PBEsol gives Cs2GeCl6 (Fm-3m) a computed largest gap near EF of 2.825 eV and a computed occupied-unoccupied gap of 2.108 eV.